## HfMn3Pt12 (space group P4/mmm), neutral Pt vacancy (site 4 of 5), 32-atom cell
r2SCAN results
N(E) within ~0.4 eV of EF: 0.629 states/eV per atom
spin polarisation near the Fermi level: 15.25 %
net spin magnetic moment per cell: 27.52 μB
highest spin magnetic moment among all atomic sites: 4.211 μB

## monoclinic CsBC2F8 (space group P21/m), (010)-oriented surface, 11.3 Å thick layer
HSE06 results
average nearest-neighbor distance: 1.510 Å
distance between the top and bottom atomic planes of the slab: 10.38 Å
separation of the closest pair of atoms: 1.349 Å

## hexagonal MgZr6Bi2 (space group P-62m)
r2SCAN results
cell volume per atom: 23.5 Å^3/atom

## Fr4SbAs5 (space group Cm)
PET-MAD-S 1.6 (machine-learned potential) results
maximum phonon frequency at Γ (simulation cell): 287.2 1/cm
E_mix (ref. Fr2Sb3 and Fr2As3, both Fmmm): 5.269 meV/atom

## tetragonal SrAu2Ag2 (space group I4/mmm), In replacing Ag (In_{Ag}), sublattice concentration 1/10
r2SCAN results
ΔE_sub: -0.46 eV

## tetragonal Y5CuTe4 (space group I4/m), (110)-oriented surface, 13.4 Å thick layer
r2SCAN results
remark: doubtful: the average over energy may be far from the value at the Fermi level itself, and can even change the other way
N(E) within ~0.2 eV of EF: 0.427 states/eV per atom

## rhombohedral Zr3VS8 (space group R-3m), free-standing 2D crystal, 2-layer-thick film
rVV10 results
net magnetic moment μ: 0.08 Bohr magnetons per atom

## tetragonal Zr2TiGa2 (space group P4/mbm), (101)-oriented surface, 9.9 Å thick layer
r2SCAN results
remark: doubtful
E_surf: 2.09 J/m²

## Sc8Te (space group P-62m), (10-10) surface, 21.7 Å film
HSE03 results
vacuum work function: 3.39 eV

## K3BAs2 (space group C2/c), (110) surface, 19.0 Å film
LDA results
remark: doubtful: it includes the strain energy of another functional's geometry
E_surf: 0.29 J/m²

## monoclinic AgGe2As3 (space group Cc), Sb replacing As (Sb_{As}) (site 1 of 3), sublattice concentration 1/18
HISS results
calculated occupied-unoccupied gap: 0.093 eV

## tetragonal Sc2MoO6 (space group P42/mnm), (001)-oriented surface, 9.3 Å thick layer
r2SCAN+D3(BJ)-ATM results
E_surf: 1.54 J/m²

## triclinic Pb4SnZnTe6 (space group P1), neutral vacant Pb site (Va_{Pb}) (site 2 of 4), 36-atom supercell
PBEsol results
average outward displacement of the defect's nearest neighbors: 0.015 Å
maximum displacement of a host atom from its unrelaxed position: 0.163 Å

## CoIn2 (space group Fddd)
PBEsol+DMFT results
maximum PM-phase persistent d-shell moment: 0.352 μB
largest instantaneous d-shell moment m_inst: 1.415 μB
quasiparticle mass renormalisation: 1.494

## hexagonal Ti2RhGa3 (space group P63/mmc), Ge replacing Ga (Ge_{Ga}) (11-fold site), sublattice concentration 1/18
PBEsol results
N(E) within ~0.4 eV of EF: 0.568 states/eV per atom

## trigonal CaMgCu2P2 (space group P-3m1), neutral native Ca interstitial (Ca_{i}), 24-atom supercell
r2SCAN results
N(E) within ~0.4 eV of EF: 0.235 states/eV per atom